Computed values

Formula & Symmetry & System & Theory & Result \\
\hline
IrCo6Ni5 & Immm & - & DFT-LDA & DOS within ~0.4 eV of E$_{F}$ 1.351 states/eV per atom; electron spin polarization in an energy window around E$_{F}$ -46.51 %; maximum local spin moment 1.635 Bohr magnetons \\
cubic Fe$_{13}$Ge$_{3}$ & Pm$\bar{3}$m & silver substituting for iron (site 2 of 4), site fraction 1/26 & OFR2 & DOS within ~0.4 eV of E$_{F}$ 0.884 states/eV per atom; electron spin polarization in an energy window around E$_{F}$ -40.69 %; net spin magnetisation per cell 57.08 Bohr magnetons; maximum local spin moment 2.606 Bohr magnetons \\
tetragonal Ti$_{2}$Co$_{3}$Al & P4/mmm & neutral aluminum vacancy, 24 atoms/cell & r2SCAN meta-GGA & DOS within ~0.4 eV of E$_{F}$ 0.468 states/eV per atom; electron spin polarization in an energy window around E$_{F}$ 41.05 %; net spin magnetisation per cell 6.498 Bohr magnetons; maximum local spin moment 1.305 Bohr magnetons \\
hexagonal ordered RhZn$_{2}$Ge$_{0.5}$Si$_{0.5}$ & P$\bar{6}$m2 & - & GGA-PBEsol & DOS within ~0.4 eV of E$_{F}$ 0.203 states/eV per atom \\
rhombohedral LaIrAl$_{2}$ & R3m & - & HSE06 hybrid DFT & DOS within ~0.4 eV of E$_{F}$ 0.580 states/eV per atom \\
MgTaRuCo & F-43m & neutral Ta vacancy, 32-atom cell & r2SCAN meta-GGA & DOS within ~0.4 eV of E$_{F}$ 0.509 states/eV per atom \\
trigonal Ba$_{3}$ScNb$_{2}$O$_{9}$ & P$\bar{3}$m1 & lanthanum substituting for barium (site 2 of 2), site fraction 1/6 & HSEsol & DOS within ~0.4 eV of E$_{F}$ 0.219 states/eV per atom \\
C15 TiCo$_{2}$ & Fd$\bar{3}$m & lead substituting for cobalt, site fraction 1/16 & GGA-PBEsol & DOS within ~0.4 eV of E$_{F}$ 1.401 states/eV per atom; electron spin polarization in an energy window around E$_{F}$ -8.94 %; net spin magnetisation per cell 3.165 Bohr magnetons; maximum local spin moment 0.366 Bohr magnetons \\